DFT results

vacancy diffusion on the Ta sublattice along the (10-11) twin boundary of WC-type TaN
functional: DFT-PBEsol
remark: not checked against measurements
segregation energy referenced to the identical defect in bulk TaN (negative values favor segregation): -1.03 eV